Calculated properties

Q: What does DFT (r2SCAN) give for the CsC6O3NH4 (102) surface in #14?
A: The surface energy is 0.1 J/m2.

Task: estimate the DFT (r2SCAN) result for the (011) surface of GaNbO4 in P2/c.
Answer: surface energy 1.1 J/m2

Task: estimate the DFT (r2SCAN) result for the MgZrRh2 (11-22) surface in #194.
Answer: surface energy 1.7 J/m2

Q: What does DFT (r2SCAN) give for the PbMgO3 (0001) surface in #148?
A: The surface energy is 1.1 J/m2.

Task: estimate the DFT (r2SCAN) result for the La9Pt26B10 (101) surface in #139.
Answer: surface energy 1.5 J/m2

Q: What does r2SCAN+rVV10 give for the (100) surface of Ba4Sr2C9 in C2/m?
A: The surface energy is 0.7 J/m2.

Q: What does DFT (r2SCAN) give for the AgB3O5 (210) surface in #33?
A: The surface energy is 0.7 J/m2.

Task: estimate the DFT (r2SCAN) result for the PbScIn9Hf(BO3)12 (0001) surface in #143 (remark: may be polar).
Answer: surface energy 0.5 J/m2

Task: estimate the r2SCAN+rVV10 result for the B2AsP (01-11) surface in #156 (remark: may be polar).
Answer: surface energy 2.0 J/m2

Q: What does DFT (r2SCAN) give for the Ag31CuS16 (120) surface in #38 (remark: perhaps lowered by a distortion)?
A: The surface energy is 0.4 J/m2.

Q: What does DFT (r2SCAN) give for the TiSi2As2SeS (100) surface in #62?
A: The surface energy is 0.0 J/m2.

Q: What does DFT (r2SCAN) give for the LaY2B6 (12-32) surface in #166?
A: The surface energy is 1.5 J/m2.

Q: What does DFT (r2SCAN) give for the KScSe2 (10-17) surface in #166?
A: The surface energy is 0.4 J/m2.

Q: What does DFT (r2SCAN) give for the ZrHg2 (101) surface in #123?
A: The surface energy is 0.9 J/m2.

Q: What does DFT (r2SCAN) give for the Hf2Zr6N (10-18) surface in #164?
A: The surface energy is 1.9 J/m2.

Task: estimate the r2SCAN+rVV10 result for the Na4HgTe2 (101) surface in #123.
Answer: surface energy 0.3 J/m2

Task: estimate the r2SCAN+rVV10 result for the Sn2TeS (001) surface in #11 (remark: perhaps lowered by a distortion).
Answer: surface energy 0.4 J/m2

Task: estimate the DFT (r2SCAN) result for the TiVMoN3 (11-21) surface in #174.
Answer: surface energy 2.4 J/m2

Task: estimate the DFT (r2SCAN) result for the Cd16Be3PdS20 (100) surface in #82 (remark: perhaps lowered by a distortion).
Answer: surface energy 0.7 J/m2

Task: estimate the r2SCAN+rVV10 result for the GaSeI (120) surface in #29.
Answer: surface energy 0.2 J/m2

Q: What does DFT (r2SCAN) give for the (311) surface of ScHfOs2 in Fm-3m?
A: The surface energy is 2.6 J/m2.

Task: estimate the r2SCAN+rVV10 result for the (310) surface of Mg4ZnS5 in I4/m.
Answer: surface energy 0.6 J/m2

Task: estimate the DFT (r2SCAN) result for the Ta4W5Re3C8N4 (001) surface in #44.
Answer: surface energy 2.3 J/m2

Q: What does DFT (r2SCAN) give for the Zr6Pd16Zn7 (331) surface in #225?
A: The surface energy is 1.6 J/m2.

Task: estimate the DFT (r2SCAN) result for the CoAlGeO5 (010) surface in #2 (no spin).
Answer: surface energy 1.4 J/m2

Q: What does DFT (PBEsol) give for the Ac2NTe (102) surface in #129?
A: The surface energy is 0.6 J/m2.

Q: What does r2SCAN+rVV10 give for the Li2Ba2AgAsTe2 (01-13) surface in #164?
A: The surface energy is 0.5 J/m2.

Task: estimate the DFT (r2SCAN) result for the (10-11) surface of PmAl3 in P63/mmc.
Answer: surface energy 1.4 J/m2

Task: estimate the DFT (r2SCAN) result for the InAs3O9 (010) surface in #9.
Answer: surface energy 1.2 J/m2

Task: estimate the DFT (r2SCAN) result for the Ca2NiSi3 (011) surface in #20 (no spin).
Answer: surface energy 1.0 J/m2

Q: What does DFT (r2SCAN) give for the FePd7 (001) surface in #139?
A: The surface energy is 1.7 J/m2.

Q: What does r2SCAN+rVV10 give for the (0001) surface of Ge40Sb7 in P31m?
A: The surface energy is 0.3 J/m2.